r2SCAN+rVV10 gives Ba1 Ca1 F10 Y2 (No. 9) a K0 of 91 GPa.
r2SCAN gives Zn5O4F2 (Cm) a separation between the STH level and the top of the valence band of 0.96 eV and an EST(h⁺) of 0.26 eV.
HSE06 predicts that Ba3Ir2O9 (R-3c) has a computed smallest direct band-gap energy Eg,dir of 2.32 eV.
r2SCAN predicts that Ga5Sb3O12 (Ia-3d) has a formation energy of -1.66 eV atom⁻¹.
r2SCAN gives dialuminum tritelluride (No. 36) a net magnetic moment μ of 0.00 μB/atom.
r2SCAN+rVV10 gives H2 O6 Pd1 Te1 (No. 1) a net magnetic moment μ of 0.00 μB/atom.
r2SCAN gives Fe1 Ge3 Ni5 (No. 193) a density ρ of 8.92 g/cm³, an energy relative to the most stable decomposition products of 49 meV/atom, a cohesive energy of 4.59 eV atom⁻¹ and a DOS at EF of 0.62 per eV per atom.
r2SCAN gives the (01-11) Ga2 Pt3 Si4 surface (No. 164) a vacuum work function of 4.86 eV.
r2SCAN predicts that Ag1 La1 O1 Po1 (No. 129) has a formation energy of -1.98 eV atom⁻¹.
r2SCAN predicts that lead(II) tellurite (No. 76) has a density ρ of 7.37 g/cm³, an energy relative to the most stable decomposition products of -10 meV/atom and a cohesive energy of 3.94 eV atom⁻¹. As measured, PbTeO3 (cubic) has a density of 7.39 g/cm³ (directly measured density).
r2SCAN gives the (100) Hf1 In1 Ir2 surface (No. 139) a surface formation energy of 2.18 J/m².
r2SCAN gives the (0001) C3 V4 Zn2 surface (No. 164) a vacuum work function of 4.36 eV.
r2SCAN predicts that Al16 La15 O48 (No. 155) has a formation energy of -3.49 eV atom⁻¹.
r2SCAN gives half-Heusler lithium zinc antimonide a K0 of 51 GPa.
r2SCAN gives C2 O4 Si1 Sr3 (No. 62) a formation energy of -2.23 eV atom⁻¹.
r2SCAN+D4 gives Al2 S2 Si1 (No. 160) a net magnetic moment μ of 0.00 μB/atom.
r2SCAN gives Hf3 O8 Si1 (No. 5) a density ρ of 9.05 g/cm³ and a cohesive energy of 7.44 eV atom⁻¹.
r2SCAN predicts that Sr1 Zn12 (No. 226) has a formation energy of -0.22 eV atom⁻¹.
r2SCANh predicts that Ge1 O6 Ta2 (No. 1) has a net magnetic moment μ of 0.00 μB/atom.
r2SCAN+U predicts that the (11-2) Co2 Ni9 O12 surface (No. 12) has an ionization potential (IP) of 4.88 eV.
PBEsol predicts that the (001) Pd5 Ta1 Te1 surface (No. 123) has a vacuum work function of 4.64 eV.
r2SCANh predicts that Bi5 Nb2 O54 Ta15 Ti2 (No. 1) has a formation energy of -2.80 eV atom⁻¹.
HSE06 gives N3 Re5 Ti1 (No. 186) a computed energy gap of 0.00 eV.
r2SCAN predicts that the (001) Co18 Cu2 Fe10 Ga13 Nb1 Ni4 surface (No. 6) (remark: on the NbNi2Cu2Ga3 side of (001), N next to Nb, H to Nb and Ni) has a r2SCAN activation energy for dissociation of adsorbed NH3 of 0.89 eV and a transition-state energy ETS for dissociative adsorption of NH3 (r²SCAN) of -0.42 eV.
r2SCAN+U predicts that As1 Ba5 Mo4 O20 (No. 2) has an average volume per atom of 16.7 Å³/atom.
HSE06 predicts that ZnSnP2 (Pna21) has a computed smallest direct band-gap energy Eg,dir of 1.71 eV. In experiments on ZnSnP2 (chalcopyrite, I-42d), the band gap is 1.45 eV.
HSE06+D3 gives Ca1 Sn1 Te2 (No. 63) an average volume per atom of 30.1 Å³/atom.
r2SCAN predicts that Ge2(CN2)N2 (Pbca) has a density ρ of 3.46 g/cm³, an energy relative to the most stable decomposition products of 119 meV/atom and a cohesive energy of 4.90 eV atom⁻¹.
r2SCAN predicts that Na3 S15 Sc7 Zr3 (No. 8) has a net magnetic moment μ of 0.00 μB/atom.
r2SCAN gives Ga1 S15 Se3 Ta1 W8 (No. 164) a density ρ of 6.69 g/cm³, an energy relative to the most stable decomposition products of 31 meV/atom and a cohesive energy of 5.37 eV atom⁻¹.
RPA, on RPBE's structures predicts that the (010) surface of TlRh2O4 (Pmmn) (sites: 1) (remark: relaxed again to a volume 8% larger than its try's) has a RPA adsorption energy of O of 3.45 eV.
r2SCAN gives Ba4 Ir1 Pb12 (No. 229) a net magnetic moment μ of 0.00 μB/atom.